{"compound": "a-HfO2 with F coverage of 6.7 nm⁻²", "system": "surface Hf atom (bonded to 3 O and 3 F; 2.7 Å below the adsorbate-free surface's top heavy atom) beside intact adsorbed H2O2, surface concentration Γ = 0.84 nm⁻²", "method": "r2SCAN+rVV10", "remark": "one small patch, and a learned potential made the glass; the surface is metastable, as it has a lower form; a bond of the surface opens", "shortest bond length Hf-O [Å]": 1.91, "longest bond length Hf-O [Å]": 2.04, "shortest bond length Hf-F [Å]": 2.14, "longest bond length Hf-F [Å]": 2.25}